When the reaction TiCl3(OH)(g) + e⁻ → TiCl2(OH)(g) + Cl⁻(g) is calculated with ωB97M-V//ωB97X-D3(BJ) (remark: not checked against measurements; unsure, as CCSD(T) disagrees), the 0 K thermochemical threshold energy is 0.12 eV. We ran r2SCAN meta-GGA on a freestanding 1.14 nm thick membrane with (112) surface orientation, made of tetragonal Al3Ti (I4/mmm) (D022 structure, 5 atomic layers, 300 K, current along [1-10]) (remark: not checked against measurements; magnetic here, unlike the bulk, perhaps spuriously; functionals differ widely on its moments) and found that its Sharvin conductance per unit width with EF shifted by -0.2 eV is 5.90 G₀/nm, its Sharvin conductance per unit width with EF shifted by -0.1 eV is 5.52 G₀/nm, its Sharvin conductance per unit width with EF shifted by +0.1 eV is 4.74 G₀/nm and its Sharvin conductance per unit width with EF shifted by +0.2 eV is 5.04 G₀/nm. When an O vacancy in amorphous Ga-Zn oxide (Ga:Zn = 1:5) (150-atom sample no. 5, Fermi level at the conduction band minimum, against ½O2) is calculated with HSE06 (relaxed in HSE06) (remark: a learned potential made the glass; not checked against measurements), the E_form (q = +2, most stable site) is 3.11 eV and the E_form (q = 0, most stable site) is 2.85 eV. We ran ωB97M-V//ωB97X-D3(BJ) on the gas-phase dissociation CH2(SiMe3)2⁺ → (CH3)2SiCH2Si(CH3)3 + CH3⁺ (parent molecule: bis(trimethylsilyl)methane) (remark: not checked against measurements) and found that its dissociation energy at 0 K is 5.02 eV. When the gas-phase dissociative ionization e⁻ + AcOMe → CH3CO + OCH3⁺ (rearranged) + 2 e⁻ (parent molecule: methyl acetate) is calculated with ωB97M-V//ωB97X-D3(BJ), the 0 K thermochemical threshold energy is 11.38 eV. When dissociative ionization of gas-phase AuF3 by electron impact to give AuF2⁺ + F + 2e⁻ is calculated with ωB97M-V//ωB97X-D3(BJ) (remark: not checked against measurements), the 0 K thermochemical threshold energy is 13.78 eV. We ran HSE06 hybrid DFT on an O vacancy (charge +1; the missing O was bonded to 1 In and 2 Ga; nearest metals Ga at 1.8 Å, Ga at 1.8 Å, In at 2.5 Å, Ga at 3.0 Å and Zn at 3.2 Å) in amorphous In-Ga-Zn-O (In:Ga:Zn = 1:3:2) (remark: not checked against measurements; a learned potential made the glass) and found that its energy with respect to the mean of the two adjacent charge states (positive means this state is never stable) is 1.01 eV. When the gas-phase reaction Ru(allyl)2 → Ru(allyl) + allyl is calculated with r2SCAN-D4//PBE0-D3(BJ) (remark: not checked against measurements; a ground state's spin is unsure), the bond dissociation enthalpy at 298 K is 309.3 kJ mol⁻¹. When a pair made of an O vacancy and a B dopant on a Si site in low quartz (SiO2) (charge 0, spin 1/2, about C1 symmetry, nucleus: O with 1 B at 1.36 Å and 1 Si at 1.61 Å, 3.95 Å from the atom with the most spin) is calculated with r2SCAN on HSE06 geometries (remark: in a test radical the isotropic part was over 25% off the all-electron value), the isotropic hyperfine parameter a for ¹⁷O is -4.60 MHz and the oxygen-17 anisotropic hyperfine constant b, defined by A∥ = a + 2b is -1.24 MHz. We ran ωB97X-D3(BJ) on gaseous MgBr(OH)⁺ (doublet, cation of: bromo(hydroxo)magnesium) and found that its net Hirshfeld charge on the Mg atom is 1.05 e, its net Hirshfeld charge on the Br atom is 0.06 e, its Hirshfeld charge on the OH ligand is -0.11 e, its unpaired spin population on magnesium from Hirshfeld analysis is 0.01, its unpaired spin population on bromine from Hirshfeld analysis is 0.57 and its Hirshfeld spin population on the hydroxo ligand is 0.42. When an O atom (neighbours Zn at 2.04 Å (which has 4 O), Zn at 2.04 Å (5 O), In at 2.14 Å (6 O), In at 2.16 Å (6 O)) in a-InZnO (In:Zn = 1:3) (defect-free, quenched sample 3, 1 eV broadening, energy scale calibrated to ZnO's measured peak) is calculated with r2SCAN with a full core hole (remark: not checked against measurements; a learned potential made the glass), the O K-edge peak absorption cross section (single peak) is 0.97 Mb. We ran r2SCAN meta-GGA on an O atom (bonded to 3 In; 3.95 Å from the defect) at an O vacancy holding two H (charge +2; as one H on metal and a hydroxyl; the missing O was bonded to 1 Ga and 2 Zn; nearest metals Ga at 1.8 Å, Zn at 2.5 Å, Zn at 2.8 Å, In at 3.1 Å and Ga at 3.7 Å) in amorphous InGaZnO4 of low density (4.75 g/cm³) (remark: such values missed their lab check; a learned potential made the glass) and found that its ¹⁷O quadrupolar coupling constant C_Q is 4.83 MHz and its EFG asymmetry parameter η is 0.15. We ran rev-vdW-DF2 on the reaction 1/2 [IrCl3]2(g) + 1/2 (CH3)2NNH2(g) → Ir(s) + HCN(g) + 3 HCl(g) (remark: this method missed its lab check, putting depositions too far uphill) and found that its electronic energy change of the reaction, ΔE is -0.39 eV, its reaction free energy ΔG(T = 200 °C, pi = 1 bar for each gas) is -2.78 eV, its reaction free energy ΔG(T = 300 °C, pi = 1 bar for each gas) is -3.20 eV and its reaction free energy ΔG(T = 400 °C, pi = 1 bar for each gas) is -3.62 eV. We ran transition-state theory on rev-vdW-DF2//r2SCAN+rVV10 on the reaction Hf(NMe2)4 → C8H23HfN4* + H* (by C-H scission; Hf(NMe2)4 = tetrakis(dimethylamido)hafnium) at a full inhibitor layer of acetylacetone (enol) (bound by Hacac → C5H7O2* + H*; 2.6 per nm²) on bare C54 TiSi2(001) surface (1.57 nm² cell, gas at 10 Pa) (remark: not checked against measurements; other bonds change too; the slab has a lower form; with estimated vibrations) and found that its log kb (base 10, backward reaction, s⁻¹) at 250 °C is -2.3. We ran r2SCAN+rVV10 on Ga adatom on a free-standing 1H-MoSe2 monolayer containing a single top-layer Se vacancy (where it lands from above) (remark: this method missed its lab check) and found that its height relative to the layer mid-plane (negative below) is 1.95 Å. When the gas-phase reaction BBr3 + HF → BFBr2 + HBr is calculated with transition-state theory on CCSD(T)//PBE0-D3(BJ) (remark: not checked against measurements; the barrier from the reactants' complex may be much higher), the log10(k_obs/s⁻¹) under pseudo-first-order conditions, 100 Pa co-reactant, 200 °C is -4.1, the log10(k_obs/s⁻¹) under pseudo-first-order conditions, 100 Pa co-reactant, 300 °C is -2.8 and the log10(k_obs/s⁻¹) under pseudo-first-order conditions, 100 Pa co-reactant, 400 °C is -1.9.